Simulation summary

| crystal | symmetry | case | theory | remark | result |
|---|---|---|---|---|---|
| amorphous SiO2 with 4.1 OH per nm² | - | RuO4 adsorbed on a full inhibitor layer of methanesulfonic acid (bound by MeSO3H + OH* → CH3SO3* + H2O; 3.4 per nm²), 1.45 nm² cell, gas at 10 Pa | transition-state theory on rev-vdW-DF2//r²SCAN+rVV10 | not checked against measurements; one patch of a glass that a learned potential made; the slab has a lower form; with estimated vibrations | log10 of the equilibrium fractional coverage by the intact molecule at 250 °C, ignoring reactions -8.4 |
| monoclinic Re3P4 | C2/m | r2SCAN structure, axes b < c < a | PBEsol + Boltzmann transport with a constant mean free path | the same calculation in r2SCAN missed its lab check; the mean Hall coefficient's sign depends on the scattering that is assumed; so anisotropic that a polycrystal's value can lie far from the mean | 1/(e·abs(mean RH)) at 295 K 4.54 ×10²² cm⁻³; μH(295 K) per nm of mean free path 0.738 cm2/V·s |
| CH3NH2(ads) → CH2NH2(ads) + H(ads) on the Ni(111) surface | - | - | optB88-vdW//rev-vdW-DF2 | not checked against measurements | ΔrE for separately adsorbed species 0.17 eV |
| β-Si3N4 | P63/m | Al on Si's site next to O on N's site, charge 0, on the N site with 3 Si at 1.73 Å | r2SCAN | - | mean Bader charge on 2 N atoms at 3.1 Å from the defect centre -2.31 e; mean Bader charge on 2 N atoms at 3.4 Å from the defect centre -2.31 e; Bader charge of one N atom 3.6 Å from the defect center -2.31 e |
| polar orthorhombic (Pca21) ZrO2 with La on 6.25% of the cation sites and compensating vacancies on 1.56% of the O sites | - | (001) film at 0% biaxial strain, one quasi-random Zr30La2O63 cell | r2SCAN | not checked against measurements | computed band gap (counting any defect levels) 3.9 eV |
| Al(hfac)Cl adsorbed on Al-terminated θ-CuAl2(001) | - | hfac: hexafluoroacetylacetonate | optB88-vdW//rev-vdW-DF2 | the same calculation in rev-vdW-DF2 missed its lab check | formation energy (against Al(s), HCl(g), H2O(g), CH4(g), HF(g) and H2(g)) 3.93 eV |
| C/Ru(10-15) adlayer system with atomic C | - | 1.35 nm² cell | rev-vdW-DF2 | the surface itself rearranges; may be far too high, as forms that rebuild the surface were set aside | mean formation energy per adsorbate at 14.0 per nm², against CH4(g) and H2(g) 1.98 eV |
| amorphous phase of In-Ga-Zn-O with 2:1:3 cation stoichiometry | - | Zn atom (bonded to 5 O at 1.91 to 2.45 Å), defect-free, quenched sample 2 | r2SCAN | such values missed their lab check; a learned potential made the glass | zinc-67 quadrupolar coupling C_Q -22.2 MHz; EFG asymmetry parameter η 0.32 |
| the aqueous equilibrium [Ti(OH)4(H2O)2] + C6H5NO2 ⇌ [Ti(C6H4NO2)(OH)3(H2O)] + 2 H2O | - | ligand, in any protonation state: picolinate | ωB97M-V/SMD//B3LYP-D4 with 12 explicit outer waters plus a DLPNO-CCSD(T) correction found without them | not checked against measurements, and ωB97M-V/SMD's mean absolute error on binding constants is 1.8 log units | log_10 K (25 °C) 12.0 |
| rhombohedral IGZO | R3m | Ca at the Ga position, ordered model, charge -1, no free-carrier scattering, 1e20 defects/cm³, averaged over directions | HSE06 (partly with r²SCAN force constants) + T-matrix and Boltzmann transport | the same calculation in r2SCAN missed its lab check on dopants that give free carriers; the real, disordered material conducts heat much less well | lattice thermal conductivity κL at 300 K in the mass-only approximation for defect scattering 25.1 W/mK |
| intermediate formed when SiH2Cl2 oxidatively adds to Ni(CO)3 in the gas phase to afford Ni(SiH2Cl)Cl(CO)3 | - | singlet, with both the old and the new bonds, off the path | ωB97M-V//ωB97X-D3(BJ) | not checked against measurements | enthalpy change from the free reactants at 298 K 30.7 kJ/mol |
| free-standing (211) slab of antipolar orthorhombic (Pbca) ZrO2 with 5 cation layers | - | indexed on a 10.1 × 5.3 × 5.1 Å cell, with 4 H2O taken up on each face per 91 Å² cell | one-shot HSE06 on r²SCAN+rVV10 orbitals and geometries | not checked against measurements | formation energy relative to monoclinic P21/c bulk and gas-phase H2O at 0 K 153.1 meV per cation; ΔE_bulk of the parent phase relative to the m-phase (P21/c) 54.5 meV per cation |
| gaseous TiClI | - | name: chloroiodotitanium | binary-encounter-Bethe (BEB) theory on Hartree-Fock orbitals with an ωB97M-V threshold | not checked against measurements; Hartree-Fock's electronic state may differ from DFT's; may be too high, from the shift of the highest orbital | total ionization cross section at an incident electron energy of 10 eV 1.22 Å²; total ionization cross section at an incident electron energy of 12 eV 2.68 Å²; total ionization cross section at an incident electron energy of 15 eV 5.22 Å²; total ionization cross section at an incident electron energy of 20 eV 8.52 Å²; total ionization cross section at an incident electron energy of 30 eV 11.9 Å²; total ionization cross section at an incident electron energy of 50 eV 13.7 Å² |
| Si0.5Ge0.5(100)-2×1 with one H per dimer atom, post-replacement of 0.8 H/nm² with F | - | reaction H(surface) + HF(g) → F(surface) + H2(g), 1.23 nm² cell | rev-vdW-DF2//r²SCAN+rVV10 | r2SCAN+rVV10 missed its lab check on metals; one random arrangement of the alloy | average ΔE of reaction over the coverage range from zero to the present coverage -0.99 eV |
| the reaction CH3CHCH2* + O* → CH2CHCH2* + OH* on Cu(111) | - | - | optB88-vdW//rev-vdW-DF2 | the same calculation in rev-vdW-DF2 missed its lab check; a lower minimum lies just before the saddle | Ea relative to separately adsorbed reactants 0.45 eV |
| a-Al2O3 slab with 7.2 surface OH per nm² | - | reaction O-H* + Mo(NMe2)4 → O-Mo(NMe2)3* + HNMe2 (Mo(NMe2)4 = tetrakis(dimethylamido)molybdenum) at a full inhibitor layer of aniline (bound by aniline + OH* → C6H6N* + H2O; 4.5 per nm²), less one molecule per cell,, 1.11 nm² cell | rev-vdW-DF2//r²SCAN+rVV10 | not checked against measurements; from a constrained structure, not a true saddle; one patch of a glass that a learned potential made; the slab has a lower form | transition-state energy relative to the separated reactants 4.66 eV; Ea from the adsorbed state 5.27 eV; ETS(inhibited) − ETS(uninhibited), each at its best site 5.55 eV |
| cubic yttrium(III) oxide | Ia-3 | N at the O position | DD-RSH-CAM | a further charge may be stable; this method missed its lab check | maximum stable charge state, q_max 3 e; lowest value of q among the stable charge states -1 e |
| the reaction CCCH2CH(O)O* → CCCH2CHO* + O* on W(110) | - | - | RPBE//rev-vdW-DF2 | - | activation barrier relative to the adsorbed reactant 0.52 eV |
| monoclinic gallia | - | Ga vacancy defect, charge 0, spin 1/2, on the Ga site with 4 O at a mean 1.84 Å, about C1 symmetry, nucleus: Ga with 6 O at 1.92 to 2.20 Å, 2.2 Å from the atom with the most spin | HSE06 | this charge is never the stable one | site spin magnetisation (Voronoi-cell integration) -0.001 electrons; site-projected net spin of s character (PAW sphere) -0.001 electrons; integrated p spin density inside the atomic PAW sphere -0.002 electrons; d-orbital spin population in the atom's PAW sphere 0.001 electrons |
| zinc blende Al0.75Sc0.25N with La on 12.5% of the cation sites | - | stress-free, one quasi-random Al30Sc12La6N48 cell | HSE06 on r²SCAN+rVV10 geometries | this method missed its lab check | computed band gap (counting any defect levels) 3.3 eV |
| reaction of the HF2⁻ anion with Ga(OH)2(H2O)–OGa(OH)2(H2O) (model compound for Ga2O3) that cleaves the Ga–O linkage in water | - | 3 further explicit waters, etchant at 1 mol/L, a path on which the metal first binds the new group | ωB97M-V/C-PCM//B3LYP-D4 | this method missed its lab check; in ωB97M-V/SMD it lies below a neighboring minimum, so is no barrier from that side; includes the metal's uptake of water; the metal may hold too few waters; forms with a further bridge, which can be much lower, were left out | G(TS1) − G(separated reactants) for Ga–F bond formation with H transfer at 25 °C -5.4 kJ/mol; Gibbs free energy of TS2 (Ga–F bond formation with H transfer) relative to the separated reactants at 25 °C -27.5 kJ/mol; Gibbs free energy of TS3 (Ga-O bond cleavage) relative to the separated reactants at 25 °C -38.4 kJ/mol |
| wurtzite gallium(III) nitride | P6_3mc | complex formed by F at the N position and B at the Ga position, charge +2, Cs symmetry, local vibrational mode: the 2nd highest of 9 | r2SCAN | - | change in harmonic wavenumber when the defect's boron-11 atom is replaced by boron-10 30.6 1/cm |
| gas-phase reaction TiF4 + H2O → TiF3(OH) + HF | - | - | ωB97M-V//PBE0-D3(BJ) | not checked against measurements; the saddle lies below the separated products; the barrier from the reactants' complex may be much higher | one-step activation enthalpy at 298 K relative to the separated reactants 33.7 kJ/mol; GTS − ΣG(separated reactants) at 298 K and 1 bar, one step 73 kJ/mol; GTS − ΣG(separated reactants) at 500 K and 1 bar, one step 100 kJ/mol; GTS − ΣG(separated reactants) at 700 K and 1 bar, one step 127 kJ/mol |
| Hf0.5Zr0.5O2, tetragonal, S.G. P42/nmc, cation sites 6.25% In and 6.25% Ta | - | stress-free, one quasi-random Hf14Zr14In2Ta2O64 cell | HSE06 on r²SCAN+rVV10 geometries | the same calculation in r2SCAN+rVV10 missed its lab check | relative energy with respect to the ferroelectric Pca2_1 phase 51.1 meV per formula unit |
| AlH(N(CH3)2)2 adsorbate on the Al/Ni-terminated NiAl(110) slab | - | - | r²SCAN+rVV10//rev-vdW-DF2 | the same calculation in rev-vdW-DF2 missed its lab check | E_ads (negative if bound) -3.06 eV; reaction energy to form it from solid aluminum and gaseous CH4, NH3 and H2 1.16 eV |
| free-standing (101) slab of nonpolar orthorhombic (Pbcn) Hf0.5Zr0.5O2 with 12 cation layers | - | indexed on a 4.9 × 5.7 × 5.2 Å cell, Hf and Zr in alternate planes, bare | r²SCAN+rVV10 | not checked against measurements | mean cation–O bond length for 2-coordinate O on the higher-vacuum-level side 2.01 Å; mean net atomic charge from Bader analysis for oxygen bonded to 2 cations at the surface with the higher vacuum energy level -1.24 e; mean cation–O bond length for 3-coordinate O on the higher-vacuum-level side 2.11 Å; mean net atomic charge from Bader analysis for oxygen bonded to 3 cations at the surface with the higher vacuum energy level -1.31 e |
| amorphous phase of In-Ga-Zn-O with 1:3:2 cation stoichiometry | - | O atom (bonded to 2 Ga and 1 Zn; to 2 Ga and 2 Zn without the defect; 3.20 Å from the defect) at an O vacancy holding one H (charge -1; as H on metal; the missing O was bonded to 1 Ga and 3 Zn; nearest metals Ga at 1.6 Å, Zn at 1.6 Å, Ga at 2.0 Å, Ga at 3.2 Å and Ga at 3.3 Å) | LAK on r²SCAN geometries | such values missed their lab check; a learned potential made the glass; it may ionize in a larger cell; metals trap two of the electrons, and in HSE06 such forms are almost never as stable as charge +1 | oxygen-17 quadrupolar coupling C_Q -3.54 MHz |
| clean Mo(110) surface | - | C atom (in C2H6In; bonded to 3 H and In) of the adsorbed product of the step InMe3 → InMe2* + Me*, coverage 0.89 per nm² | RPBE ΔSCF on r²SCAN+rVV10 geometries | not checked against measurements; the product may have lower forms; a charge-transfer final state, so the main line may lie higher | ΔBE(C 1s) vs. C bonded to 3 H and In in InMe3(g) (adsorbate-free surface work function added) -1.14 eV |
| indium zinc oxide (amorphous, 1 In per 2 Zn) | - | Zn atom (neighbours O at 1.95, 1.99 and 2.18 Å; H at 1.55 Å; nearest metal Zn at 2.73 Å; 1.55 Å from the defect) at interstitial H (charge -1; as H on metal; nearest metals Zn at 1.5 Å, In at 2.2 Å, Zn at 2.5 Å, In at 2.6 Å and Zn at 2.8 Å) | HSE06 ΔSCF on r²SCAN geometries | not checked against measurements; a learned potential made the glass; usually not the lowest form at this charge; includes a lasting rearrangement of the glass; without the cell's charged background, about 0.2 eV higher per unit of positive charge | Zn 2p core-level shift (CLS) from the mean Zn binding energy in the pristine film 0.24 eV |
| pristine amorphous HfO2 | - | reaction [C6H7N]* + MoCl5 → [C6H7N]·MoCl5 at a full inhibitor layer of aniline (bound by aniline → C6H6N* + H*; 1.7 per nm²), 1.19 nm² cell | optB88-vdW//r²SCAN+rVV10 | not checked against measurements; one patch of a glass that a learned potential made | transition-state energy relative to the separated reactants -0.88 eV; Ea from the adsorbed state 1.61 eV; reaction energy from the separated reactants to the separated products 1.05 eV |
| gaseous Si(OMe)3(OtBu) | - | name: (tert-butoxy)trimethoxysilane | binary-encounter-Bethe (BEB) theory on Hartree-Fock orbitals with an ωB97M-V threshold | not checked against measurements | peak total electron-impact ionisation cross-section 26.3 Å²; electron energy E_max at peak ionization cross section 84 eV |
| gallium zinc oxide (amorphous, 1 Ga per 2 Zn) | - | O atom (bonded to 2 Ga and 2 Zn; 2.96 Å from the defect) at an O vacancy (charge +2; the missing O was bonded to 2 Ga and 2 Zn; nearest metals Ga at 2.1 Å, Zn at 2.4 Å, Zn at 2.8 Å, Ga at 3.0 Å and Zn at 3.4 Å) | r2SCAN | not checked against measurements; a learned potential made the glass; includes a lasting rearrangement of the glass; without the cell's charged background, about 0.2 eV higher per unit of positive charge; with the core hole its sign may differ | initial-state oxygen 1s core-electron binding energy minus its mean value in the film without defects 0.82 eV; O 1s binding energy shift without final-state effects, relative to the same atom in the absence of the defect 0.18 eV |